First-principles data

We ran RPBE on the (001) face of zirconium iron silicide (ZrFe2Si2) (space group I4/mmm) and found that its RPBE E_ads(H2, molecular) is -0.11 eV.
When the (12-31) face of scandium nickel phosphide (Sc2Ni12P7) (space group P-6) is calculated with RPBE, the RPBE E_ads(H2, molecular) is -0.08 eV.
When the (103) face of yttrium nickel silicide (YNi2Si2) (space group I4/mmm) is calculated with RPBE, the RPBE E_ads(H2, molecular) is -0.11 eV.
We ran RPBE on the (0001) surface of α-Ta2C (space group P-3m1) and found that its RPBE E_ads(H2, molecular) is -0.40 eV.
We ran RPBE on an antiperovskite InSc3N(100) slab and found that its RPBE E_ads(H2, molecular) is -0.18 eV.
When the (510) face of Ti3Ni7 intermetallic (space group C2/m) is calculated with RPBE, the RPBE E_ads(H2, molecular) is -0.10 eV.
When the (100) face of neodymium zinc nitride (Nd3ZnN) (space group Pm-3m) is calculated with RPBE, the RPBE E_ads(H2, molecular) is -0.10 eV.